Calculated properties

formula, system, functional, remark, total adsorption energy of the two co-adsorbed reactants (negative for exothermic adsorption) [eV]
(0001) surface of β-Si₃N₄ terminated by OH (6.0 nm⁻²) and NH (6.0 nm⁻²), "etch step (*N)2(*NH)SiF + HF(g) + HF(g) → (*N)(*NH)SiF2 + *NH + HF(g) (HF breaking the Si-N back bond (to *N), with a second HF as the proton's relay), 1.50 nm² cell", r2SCAN+rVV10, "not checked against measurements; the surface is metastable, as it has a lower form", -1.19
(101) surface of α-cristobalite SiO₂ with a single-silanol density of 4.9 nm⁻², "etch step (*O)3SiCl + HCl(g) + H2O(g) → (*O)2SiCl2 + *OH + H2O(g) (HCl breaking the Si-O back bond, with H2O as the proton's relay), 1.63 nm² cell", RPBE//r2SCAN+rVV10, not checked against measurements; a proton is already shared or passed in the adsorbed state, -0.44